First-principles data

the reaction CH2CHC(O)CHCHCCH* → CHCHC(O)CHCHCCH* + H* on Mo(110) by r²SCAN+rVV10//rev-vdW-DF2 (remark: the same calculation in rev-vdW-DF2 missed its lab check) → forward barrier E<sub>a</sub>,fwd, referenced to the adsorbed reactant 0.60 eV, energy of the activated complex relative to the reactant in the gas phase -7.37 eV